Simulation summary

crystal & space group & system & theory & remark & surface formation energy [J m⁻²] \\
\hline
In2SbBi(1 1 0) slab & #122 & 4.7 Å thick & DFT-LDA & - & 0.43 \\
HfZrCSi(1 1 0) slab & #123 & 5.0 Å thick & HSE06 hybrid DFT & doubtful: it includes the strain energy of another functional's geometry & 1.03 \\
MgV4AlC2(11-20) slab & #187 & 4.4 Å thick & PET-OMat-S (machine-learned potential) & - & 2.44 \\
KLiCu2Cl4 & I222 & (001) surface, 4.0 Å film & mBEEF & doubtful: it includes the strain energy of another functional's geometry & 0.13 \\